Calculated properties

Q: What does HSE06 give for Ni<sub>C</sub> in diamond (carbon) (charge +1, spin 1/2, about C2v symmetry, nucleus: C with 4 C at 1.52 to 1.55 Å, 3.91 Å from the atom with the most spin, mean of 2 alike)?
A: The smallest-magnitude principal component of the carbon-13 HFC tensor is 19.6 MHz, the ¹³C hyperfine principal value A<sub>2</sub> (intermediate in magnitude) is 19.7 MHz, the principal ¹³C hyperfine coupling constant of largest magnitude is 31.8 MHz and the part of the ¹³C hyperfine constant a<sub>iso</sub> due to core-electron spin polarization is -3.82 MHz.

Task: estimate the HSE06 result for the Cl<sub>C</sub>–As<sub>Si</sub> pair in 4H-carborundum (space group #186) (4H polytype, charge -1, spin 1/2, on the hexagonal site of C and the hexagonal site of Si, about C1 symmetry, nucleus: C with 4 Si at 1.87 to 1.89 Å, 4.41 Å from the atom with the most spin).
Answer: smallest-magnitude principal component of the carbon-13 HFC tensor 25.8 MHz, ¹³C hyperfine principal value A<sub>2</sub> (intermediate in magnitude) 25.8 MHz, principal ¹³C hyperfine coupling constant of largest magnitude 29.4 MHz and part of the ¹³C hyperfine constant a<sub>iso</sub> due to core-electron spin polarization -0.56 MHz